CH2CHCHCH* on Rh(111) / rev-vdW-DF2 / shortest bond from adsorbate C to surface Rh: 2.03 Å / C-H bond length within the adsorbate: 1.10 Å / longest C-C bond length within the adsorbate: 1.46 Å